First-principles data

NaTl2BiCl6 (Fm-3m); r2SCAN+rVV10; V/N: 30 Å³/atom
RbK4AgSb2 (R-3m); a learned potential, Reuss's bound at 300 K, on a structure that the potential relaxed and DFT didn't; Reuss bulk modulus at 300 K from a machine-learning interatomic potential: 14.9 GPa
Li2FeIO6 (R-3); PET-OMat, quasi-harmonic to first order, on a structure that the potential relaxed and DFT didn't; direction-averaged linear CTE at 300 K (MLIP): 13.0 ppm/K; average Grüneisen parameter at 300 K from a machine-learning potential: 1.45; MLIP-predicted isochoric thermal pressure coefficient at 300 K: 4.40 MPa/K; lattice thermal expansion coefficient (1/a)(da/dT) at 300 K with an ML potential: 30.0 ppm/K; linear thermal expansivity parallel to b at T = 300 K (machine-learned force field): 30.0 ppm/K; αc (300 K, MLIP): -21.1 ppm/K
Sr2MgMoN4 (I-4); DFT-HSE06; theoretical smallest direct band-gap energy Eg,dir: 3.43 eV
LiTlSb2 (P4/mmm); DFT-r2SCAN; magnetic moment: 0.0 μB/atom
KNi3PbS2 (R-3m); DFT-r2SCAN; mass density: 5.38 g/cm^3; cohesive energy: 3.87 eV per atom; N(EF): 0.09 per eV per atom
ICl3 (P-1); rev-vdW-DF2; ΔEf: -0.3 eV per atom; vs experiment: formation enthalpy = -88.5 kJ/mol (298 K)
Bi2ScAlO6 (R3); DFT-r2SCAN; magnetic moment: 0.0 μB/atom
Nd2SbTe3 (Pccm); r2SCAN+rVV10 (remark: 4f moments left out); magnetic moment: 0.0 μB/atom
Pb2RhF7 (P21/c); DFT-r2SCAN; mass density: 7.40 g/cm^3; energy above the lowest-energy combination of other phases: -40 meV atom⁻¹; cohesive energy: 4.02 eV per atom
NaAlSiS4 (I-4); DFT-r2SCAN (remark: without LO-TO splitting); highest-frequency Γ mode without LO–TO splitting: 520 cm⁻¹
Sc2UO5F2 (Cmmm); r2SCAN, of the electrons alone, at long wavelengths; refr. index: 1.999; double refraction: 0.145